Computed values

| Compound | Symmetry | Case | Method | Result |
|---|---|---|---|---|
| hexagonal InCu$_{5}$ | P-62m, no. 189 | - | PBEsol | N(E) within ~0.4 eV of E$_{F}$ 0.280 states/eV per atom |
| monoclinic SnCd$_{2}$Pb$_{4}$Te$_{7}$ | Cm, no. 8 | silver substitutional on lead (AgPb) (site 2 of 4), on 1 of 12 sublattice sites | r2SCAN | energy of substitution 1.24 eV |